Calculated properties

| compound | symmetry | case | theory | volume [Å³ per atom] |
|---|---|---|---|---|
| Sn$_2$Hg$_2$S$_3$Te | R3m | - | DFT (PBEsol) | 31 |
| CuBi | Pmma | - | SCAN+rVV10 | 21 |
| Zn$_4$Cu$_3$ | I4/mmm | uniaxial [110] strain of +3% | DFT (PBEsol) | 13 |
| Rb$_2$Sc$_2$Bi$_2$Te | I4/mmm | - | PET-OMat-S (machine-learned potential) | 39 |